DFT results

Crystal	Symmetry	System	Method	Remark	Result
UGa3	Pm-3m	neutral V_U center, 32-atom cell	HSE06	-	density of states within about 0.4 eV of the Fermi level 0.324 states/eV per atom; spin polarisation near the Fermi level -1.23 %; net spin moment of the cell 2.262 μB; largest spin moment on one atom 2.321 μB
Y2HfIr3	P4/mmm	Pt_Ir center (12-fold site), 1 in 27	r²SCAN+rVV10	doubtful	density of states within about 0.4 eV of the Fermi level 0.398 states/eV per atom
cubic Laves phase NbCo2	-	-	HISS	-	density of states within about 0.4 eV of the Fermi level 0.696 states/eV per atom
Ti3Mo2Si3C8	P3m1	-	r2SCAN	-	density of states within about 0.4 eV of the Fermi level 0.322 states/eV per atom
Co7Cu3	P3m1	Li_Cu center (site 1 of 3), 8.33% Li	PBEsol	-	density of states within about 0.4 eV of the Fermi level 0.834 states/eV per atom; spin polarisation near the Fermi level -46.00 %; net spin moment of the cell 43.49 μB; largest spin moment on one atom 1.665 μB
TiAu2Cu	P4/mmm	-	PBEsol	-	density of states within about 0.4 eV of the Fermi level 0.692 states/eV per atom; spin polarisation near the Fermi level 2.43 %; largest spin moment on one atom 0.468 μB
In7Sn3	P63mc	Pb substituting for In (6-fold site), 1 in 28	HSEsol	-	density of states within about 0.4 eV of the Fermi level 0.447 states/eV per atom
NiBiTe	P3m1	P_Bi center, 1 in 9	BLYP	-	density of states within about 0.4 eV of the Fermi level 0.466 states/eV per atom
WCr2	Fd-3m	-	PBEsol	-	density of states within about 0.4 eV of the Fermi level 1.298 states/eV per atom
Zr3Ir	Pm-3n	-	vdW-DF3-opt2	-	density of states within about 0.4 eV of the Fermi level 1.214 states/eV per atom
Fe6Co4PdNi	P2/m	neutral N_i center, 24-atom cell	PBEsol	-	density of states within about 0.4 eV of the Fermi level 0.962 states/eV per atom; spin polarisation near the Fermi level -54.29 %; net spin moment of the cell 45.55 μB; largest spin moment on one atom 2.785 μB
CuAl7	P4/mmm	Mn_Cu center, 1 in 8	PBEsol	-	density of states within about 0.4 eV of the Fermi level 0.385 states/eV per atom; largest spin moment on one atom 0.001 μB
Ti3CrAl2C2	P3m1	neutral V_Ti center (site 1 of 3), 32-atom cell	r2SCAN	-	density of states within about 0.4 eV of the Fermi level 0.439 states/eV per atom; spin polarisation near the Fermi level 13.26 %; largest spin moment on one atom 1.889 μB
W2C	P-31m	-	rev-vdW-DF2	-	density of states within about 0.4 eV of the Fermi level 0.557 states/eV per atom
Y6Co2Zn	Immm	-	optB88-vdW	-	density of states within about 0.4 eV of the Fermi level 1.028 states/eV per atom
Sc3CoIn3Ge2	P31m	Pb_Ge center, 1 in 6	HSE06	-	density of states within about 0.4 eV of the Fermi level 0.299 states/eV per atom
HfRuFeGa	F-43m	-	PBEsol	-	density of states within about 0.4 eV of the Fermi level 0.963 states/eV per atom; spin polarisation near the Fermi level -53.00 %; largest spin moment on one atom 0.805 μB
La5Ag4Al	P4/mmm	-	PBEsol	-	density of states within about 0.4 eV of the Fermi level 0.992 states/eV per atom
Sn5Ge7	Cm	Tl_Sn center (site 2 of 5), 1 in 10	HISS	-	density of states within about 0.4 eV of the Fermi level 0.129 states/eV per atom
VMo4Si10	I4/mmm	As_Si center (site 1 of 5), 10% As	HSE06	-	density of states within about 0.4 eV of the Fermi level 0.089 states/eV per atom
LuPd2Si2	I4/mmm	Pt substituting for Pd, 1 in 10	optB88-vdW	-	density of states within about 0.4 eV of the Fermi level 0.475 states/eV per atom
YPd3Ga4	P4/mmm	-	r²SCAN+D3(BJ)	-	density of states within about 0.4 eV of the Fermi level 0.444 states/eV per atom
Mg2Ir2Si	P4/mbm	-	LDA	-	density of states within about 0.4 eV of the Fermi level 0.432 states/eV per atom
Zr5Si3	P-31m	-	AM05	-	density of states within about 0.4 eV of the Fermi level 0.535 states/eV per atom
Y10CdAg	I4/mmm	-	r²SCAN+SOC	-	density of states within about 0.4 eV of the Fermi level 1.443 states/eV per atom; energy of mixing from Y5Ag and Y5Cd in the P4/mmm structure 4.025 meV/atom
AuCu2GaTe4	I-42m	-	optPBE-vdW	-	density of states within about 0.4 eV of the Fermi level 0.537 states/eV per atom
Sc4IrCu2In	R-3m	neutral V_In center, 32-atom cell	HSE06	-	density of states within about 0.4 eV of the Fermi level 0.480 states/eV per atom
ScCoGa3	Pm-3m	-	rVV10	-	density of states within about 0.4 eV of the Fermi level 0.514 states/eV per atom
Ba2Sc2Sb2P	I4/mmm	neutral P-on-Sb antisite, 35-atom cell	r2SCAN	-	density of states within about 0.4 eV of the Fermi level 0.758 states/eV per atom
TiW	R3	neutral O_i center, 32-atom cell	MS-B86bl	doubtful: the average over energy may be far from the value at the Fermi level itself, and can even change the other way	density of states within about 0.4 eV of the Fermi level 0.985 states/eV per atom
Ti4NbMo3C4	R3m	neutral Ti_Mo center, 24-atom cell	PBEsol	-	density of states within about 0.4 eV of the Fermi level 0.783 states/eV per atom
Rb2NbF6	P-3m1	-	rev-vdW-DF2	-	density of states within about 0.4 eV of the Fermi level 0.886 states/eV per atom